First-principles data

HLE16 predicts that S_O in cubic Ba2IrZnO6 (space group No. 225) (16.7% S doping) (remark: not the ground state) has a M_tot per cell of 3 μB and a maximum local spin moment of 1.330 μB.
LDA gives Re_Si (site 1 of 5) in trigonal SiC (carborundum) (space group No. 156) (substitution level 1/20) (remark: doubtful) a M_tot per cell of 0.000 μB and a maximum local spin moment of 0.000 μB.
PBEsol predicts that Cd_Ag (site 2 of 2) in tetragonal LiAg2SbSe4 (space group No. 82) (substitution level 1/8) (remark: doubtful) has a M_tot per cell of 0.253 μB and a maximum local spin moment of 0.013 μB.
PBEsol predicts that Si_B (site 2 of 4) in trigonal Ga3AlB4N8 (space group No. 156) (8.33% Si doping) (remark: doubtful: the moment doesn't fit the electron count, so bands are partly filled on this k-mesh) has a M_tot per cell of 0.751 μB and a maximum local spin moment of 0.032 μB.
r2SCAN+D3(BJ) gives La_Ba (6-fold site) in rhombohedral Ba4HfO6 (space group No. 167) (substitution level 1/16) (remark: doubtful) a M_tot per cell of 0.104 μB and a maximum local spin moment of 0.004 μB.
r²SCAN gives a neutral Ga vacancy (site 2 of 2) in GaAlP2 (space group Pmm2) (48-atom cell) a M_tot per cell of 3 μB and a maximum local spin moment of 0.368 μB.
r2SCAN+D4 predicts that O_Cl in monoclinic ThSe2Cl2 (space group No. 12) (substitution level 1/12) has a M_tot per cell of 0.996 μB and a maximum local spin moment of 0.092 μB.
r²SCAN gives Ti_i^{0} in monoclinic Hf2TiGeO8 (space group No. 3) (supercell of 36 atoms) a M_tot per cell of 2 μB and a maximum local spin moment of 0.707 μB.
r2SCAN+D3(BJ)-ATM gives Zr_Y in orthorhombic YAgS2 (space group No. 19) (25% Zr doping) (remark: doubtful: the moment doesn't fit the electron count, so bands are partly filled on this k-mesh) a M_tot per cell of 0.714 μB and a maximum local spin moment of 0.343 μB.
LDA predicts that Co_Si in chalcopyrite zinc silicon diarsenide (substitution level 1/10) has a M_tot per cell of 0.998 μB and a maximum local spin moment of 0.731 μB.
PBEsol predicts that Ba_La^{0} in rhombohedral BaLa2RuO6 (space group No. 148) (supercell of 40 atoms) has a M_tot per cell of 9 μB and a maximum local spin moment of 1.549 μB.
BLYP predicts that H_i^{0} in trigonal Ba3Hf2MnO9 (space group No. 164) (supercell of 30 atoms) has a M_tot per cell of 6.997 μB and a maximum local spin moment of 3.489 μB.
DD-PBE0 predicts that Li_Cd in orthorhombic cadmium diphosphide (substitution level 1/8) (remark: doubtful) has a M_tot per cell of 0.000 μB and a maximum local spin moment of 0.000 μB.
PBEsol predicts that Cu substituting for Ni in O1-NiO2 (space group P-3m1) (1 in 9) has a M_tot per cell of 1 μB and a maximum local spin moment of 0.515 μB.
r²SCAN predicts that H_O (site 2 of 2) in trirutile magnesium ditantalate (substitution level 1/24) (remark: doubtful: the moment doesn't fit the electron count, so bands are partly filled on this k-mesh) has a M_tot per cell of 0.523 μB and a maximum local spin moment of 0.052 μB.
r²SCAN gives Fe_Si in orthorhombic Cu2SiS3 (space group No. 36) (substitution level 1/6) (remark: doubtful: the moment doesn't fit the electron count, so bands are partly filled on this k-mesh) a M_tot per cell of 4.151 μB and a maximum local spin moment of 3.441 μB.